Ag2Al2TeSe3 (space group No. 42) by PBEsol (remark: doubtful) -> directional harmonic mean hole mass ⟨1/mh*⟩⁻¹ 0.222 m₀
MgZn3Se4 (space group No. 215), v_Zn^{0}, 32-atom simulation cell by TM (remark: doubtful: the moment doesn't fit the electron count, so bands are partly filled on this k-mesh) -> calculated largest eigenvalue gap in the neighborhood of the Fermi level 1.790 eV, calculated E_LUMO − E_HOMO 0.000 eV
WPd12Sn3 (space group P4/mmm), neutral W-on-Sn antisite (site 2 of 2), 32-atom cell by r2SCAN -> mean outward NN displacement Δr around the defect -0.054 Å, largest displacement magnitude among host-lattice atoms 0.092 Å
TiAl7 (space group No. 10), N_i^{0}, Ti-rich limit, 32-atom supercell by MACE-MPA-0 (machine-learned potential) -> E_form -1.45 eV
Zn7S4Se3 (space group No. 146), P_Se, sublattice concentration 1/6 by r²SCAN+SOC -> calculated largest eigenvalue gap in the neighborhood of the Fermi level 2.213 eV, calculated E_LUMO − E_HOMO 0.000 eV
Ba3Au4Cu2 (space group No. 12) by r2SCAN -> enthalpy of formation -0.60 eV atom⁻¹
Pd3Tl2Se2 (space group No. 166), v_Pd^{0}, 28-atom cell, chemical potentials of the pure elements by MACE-MPA-0 (machine-learned potential) -> E_form 0.67 eV
Y2Cu4AlGe3 (space group P-4m2), Zn substituting for Al, 1 in 4 by r2SCAN -> substitution energy E_sub 0.34 eV